Crystal; Space group; System; Theory; Result
Ge3C; P3m1; Sb substituting for Ge (next to 4 Ge), 1 in 27; GGA-PBEsol; average DOS within approximately ±0.4 eV of the Fermi level 0.238 states/eV per atom
Zr3CN; R3c; -; GGA-PBE; "lattice constant a 5.704 Å; c-axis length 15.94 Å"